Calculations on RePtS4 (space group P2/m) with DFT (LDA) yield a volume per atom of 17 Å³/atom.

Calculations on TiPdSi2 (space group Pmc21) with DFT-PBE yield a volume per atom of 15 Å³/atom.

With PBE+D3(BJ), we obtain for Al4TeSe2S (space group P3m1) a volume per atom of 25 Å³/atom.

Calculations on AuCu5Br6 (space group P3m1) with GFN1-xTB (tight binding) yield a volume per atom of 26 Å³/atom.

With PET-MAD-S 1.6 (machine-learned potential), we obtain for Pd3As (space group I-4) (biaxial ε∥ = -1%, (001) plane) a volume per atom of 15 Å³/atom.

Calculations on Ga6N5P (space group Cm) with GFN1-xTB (tight binding) yield a volume per atom of 15 Å³/atom.

With DFT-PBEsol, we obtain for AgPd2AuIn2 (space group P3m1) (biaxial ε∥ = -0.8%, (11-20) plane) a volume per atom of 17 Å³/atom.

With PBE+D3(BJ), we obtain for NbPCl (space group P-6m2) a volume per atom of 18 Å³/atom.

With EAM (force field), we obtain for NiAgAl2 (space group R-3m) (remark: doubtful: it relaxed to a cell whose proportions differ from the given one's by over 8%) a volume per atom of 15 Å³/atom.

With revTPSS, we obtain for SnGeSSe (space group P3m1) a volume per atom of 24 Å³/atom.

Calculations on GaTa (space group Cmmm) with DFT-PBE yield a volume per atom of 17 Å³/atom.

With PET-MAD-S 1.6 (machine-learned potential), we obtain for ZrTi3Ge4Si4 (space group C2) (uniaxial strain ∥ [001]: -1%) a volume per atom of 15 Å³/atom.

Calculations on Ni3Pd3InSn (space group Pmm2) with PET-OMat-S (machine-learned potential) yield a volume per atom of 16 Å³/atom.

Calculations on SnGe3O8 (space group C2/m) (uniaxial strain ∥ [001]: +1%) with DFT (LDA) yield a volume per atom of 10 Å³/atom.

With PET-OMat-S (machine-learned potential), we obtain for SbGa4P3As2 (space group R3m) a volume per atom of 24 Å³/atom.

Calculations on Au2PbHfO4 (space group P-3m1) with DFT-r2SCAN yield a volume per atom of 16 Å³/atom.